First-principles data

With WC, we obtain for hexagonal ordered W0.25Mo0.75S2 [No. 187] (remark: doubtful: it includes the strain energy of another functional's geometry) an E_f of -1.0 eV atom⁻¹.